wurtzite AlN, substitutional carbon impurity at the nitrogen site neighboring a substitutional titanium impurity at the aluminum site, defect charge +1, electron spin 1/2, point symmetry close to C_3v
functional: HSE06
total spin population on the Al atoms: 0.03 electrons
total spin population on the C atoms: 0.61 electrons
total spin population on the N atoms: 0.15 electrons
total spin population on the Ti atoms: 0.21 electrons